Calculated properties

GLLB-SC predicts that PbIn2SnO6 (R-3) (at 6 GPa) has a calculated direct band gap of 3.337 eV.
PET-OMAD-S (machine-learned potential) predicts that V₃Al (Cmcm) has a formation enthalpy of -0.13 eV per atom.
LDA+SOC gives La₂CrCo₃P₄ (P4̄m2) (remark: doubtful) a density of states N(E) averaged over approximately EF ± 0.2 eV of 0.517 states/eV per atom.
PBEsol predicts that Hf4ScGaN2 (P-6m2) (+1% uniaxial strain along [1-100]) has a volume per atom of 16.2 Å³ per atom.